First-principles data

Crystal; Space group; System; Method; Remark; Result; experimental value
CoCu6Al; P4/mmm; neutral Co vacancy, 32-atom cell; r2SCAN; -; "electronic DOS in a window of about ±0.4 eV centered on the Fermi energy 0.359 states/eV per atom; spin polarization near the Fermi level -6.38 %; largest on-site spin moment 1.914 Bohr magnetons"; -
WCs2ClBr5; #107; point defect Rb(Cs), 1/8 substitution; LDA; -; electronic DOS in a window of about ±0.4 eV centered on the Fermi energy 0.835 states/eV per atom; -
MoCoNi2Si5; I-4m2; Re substituting for Mo, 1 in 5; AM05; -; electronic DOS in a window of about ±0.4 eV centered on the Fermi energy 0.469 states/eV per atom; -
intermetallic CaZn4Al2; #139; point defect Ga(Al), 1/8 substitution; HSE06; -; electronic DOS in a window of about ±0.4 eV centered on the Fermi energy 0.347 states/eV per atom; -
Ge6Si5C3; #8; point defect P(C) (next to 4 Ge), 1/6 substitution; r2SCAN+SOC; -; electronic DOS in a window of about ±0.4 eV centered on the Fermi energy 0.117 states/eV per atom; -
intermetallic YAg5; #216; point defect V(Y)^{×}, 24 atoms per supercell; MS1; -; electronic DOS in a window of about ±0.4 eV centered on the Fermi energy 0.460 states/eV per atom; -
A15 PdV3; -; point defect Au(Pd), 1/8 substitution; PBEsol; -; electronic DOS in a window of about ±0.4 eV centered on the Fermi energy 1.343 states/eV per atom; -
titanium vanadium molybdenum silicide TiV2MoSi2; #6; -; AM05; -; electronic DOS in a window of about ±0.4 eV centered on the Fermi energy 0.747 states/eV per atom; -
tantalum niobium molybdenum phosphide TaNbMo4P6; #187; -; optB88-vdW; -; electronic DOS in a window of about ±0.4 eV centered on the Fermi energy 0.453 states/eV per atom; -
intermetallic ScHfPd6; #194; point defect Sc(Pd)^{×} (site 2 of 2), 32 atoms per supercell; r2SCAN+SOC; -; electronic DOS in a window of about ±0.4 eV centered on the Fermi energy 0.302 states/eV per atom; -
MnGaGe; P4/nmm; -; PBEsol+SOC; -; "electronic DOS in a window of about ±0.4 eV centered on the Fermi energy 0.598 states/eV per atom; largest on-site spin moment 1.757 Bohr magnetons; maximum absolute local orbital moment 0.021 Bohr magnetons"; ordered moment = 1.66 μB (Cu2Sb type, for Mn, M(I) site)
intermetallic Mg7In2Ga; #156; -; SOGGA; -; electronic DOS in a window of about ±0.4 eV centered on the Fermi energy 0.344 states/eV per atom; -
Ni5GeS2; #139; point defect Ge(S)^{×}, 32 atoms per supercell; rVV10; -; electronic DOS in a window of about ±0.4 eV centered on the Fermi energy 0.602 states/eV per atom; -
Nb2CrFeRu2; C2/m; -; r2SCAN; doubtful; "electronic DOS in a window of about ±0.4 eV centered on the Fermi energy 0.960 states/eV per atom; spin polarization near the Fermi level -11.93 %; largest on-site spin moment 2.365 Bohr magnetons"; -
Fe3Co3Pt2Ni2; Pm; Pd substituting for Pt (14-fold site), 1 in 6; r2SCAN; -; "electronic DOS in a window of about ±0.4 eV centered on the Fermi energy 0.641 states/eV per atom; spin polarization near the Fermi level -60.61 %; total magnetic moment per cell 49.64 Bohr magnetons; largest on-site spin moment 3.014 Bohr magnetons"; -
hafnium zirconium molybdenum nitride HfZr4MoN6; #156; point defect C(N) (site 4 of 6), 1/24 substitution; r2SCAN; -; electronic DOS in a window of about ±0.4 eV centered on the Fermi energy 0.396 states/eV per atom; -
AlNb4C3 MAX phase; -; point defect Li(Nb) (3-fold site), Li doping level: 12.5%; TM; -; electronic DOS in a window of about ±0.4 eV centered on the Fermi energy 0.316 states/eV per atom; -
SnHgCu2SeTe3; #8; point defect S(Se), 1/4 substitution; LDA; -; electronic DOS in a window of about ±0.4 eV centered on the Fermi energy 0.167 states/eV per atom; -
intermetallic TaRh; #51; -; HSE06; -; electronic DOS in a window of about ±0.4 eV centered on the Fermi energy 0.651 states/eV per atom; -
tantalum sulfide Ta3S2; #139; point defect O(i)^{×}, 25 atoms per supercell; LDA; -; electronic DOS in a window of about ±0.4 eV centered on the Fermi energy 0.581 states/eV per atom; -
silver gold indium antimonide Ag2Au6InSb; #5; -; HSE06; -; "electronic DOS in a window of about ±0.4 eV centered on the Fermi energy 0.222 states/eV per atom; formation energy referenced to the C2/c phases of AgAu3Sb and AgAu3In -6.653 meV/atom"; -
SnHgCu2S2Te2; #42; point defect Zn(Hg), 1/4 substitution; PBEsol; -; electronic DOS in a window of about ±0.4 eV centered on the Fermi energy 0.187 states/eV per atom; -
intermetallic RuPt; #166; -; r2SCAN; -; electronic DOS in a window of about ±0.4 eV centered on the Fermi energy 1.276 states/eV per atom; -
Pt; I4/mmm; -; r2SCAN+SOC; -; electronic DOS in a window of about ±0.4 eV centered on the Fermi energy 1.376 states/eV per atom; -
Cu3Au-type Ir3Nb; -; point defect Ru(Nb), 1/8 substitution; r2SCAN+rVV10; -; electronic DOS in a window of about ±0.4 eV centered on the Fermi energy 0.530 states/eV per atom; -
Ti3Ta2NbRu6; P4mm; neutral Ru vacancy (next to 2 Nb and 6 Ti), 24-atom cell; AM05; -; electronic DOS in a window of about ±0.4 eV centered on the Fermi energy 0.798 states/eV per atom; -
barium tantalum oxide Ba2Ta5O9; #123; point defect S(O) (site 1 of 4), 1/18 substitution; LDA; -; electronic DOS in a window of about ±0.4 eV centered on the Fermi energy 0.209 states/eV per atom; -
intermetallic WMoIrRh; #47; -; PBEsol; -; electronic DOS in a window of about ±0.4 eV centered on the Fermi energy 0.564 states/eV per atom; -
2H-NbSe2; P63/mmc; Sb substituting for Nb, 1 in 8; LDA; -; electronic DOS in a window of about ±0.4 eV centered on the Fermi energy 0.687 states/eV per atom; -
barium iron silicide BaFeSi3; #107; point defect V(Si)^{×} (5-fold site), 25 atoms per supercell; optB86b-vdW; -; "electronic DOS in a window of about ±0.4 eV centered on the Fermi energy 0.828 states/eV per atom; spin polarization near the Fermi level -27.35 %; total magnetic moment per cell 3.917 Bohr magnetons; largest on-site spin moment 1.782 Bohr magnetons"; -
BaCaCoN2; C2/m; S substituting for N (5-fold site), 12.5% S; PBEsol; -; "electronic DOS in a window of about ±0.4 eV centered on the Fermi energy 0.553 states/eV per atom; spin polarization near the Fermi level -33.12 %; total magnetic moment per cell 3.809 Bohr magnetons; largest on-site spin moment 0.811 Bohr magnetons"; -
intermetallic AuAl; #62; -; r2SCAN+SOC; doubtful: the cell's symmetry or starting geometry may have kept it from a lower structure; electronic DOS in a window of about ±0.4 eV centered on the Fermi energy 0.213 states/eV per atom; -